Computed values

| Formula | Space group | System | Theory | Work function Φ [eV] |
|---|---|---|---|---|
| SrSiAs2O8 | C2/m | (100) surface, 11.8 Å film | r2SCAN | 7.45 |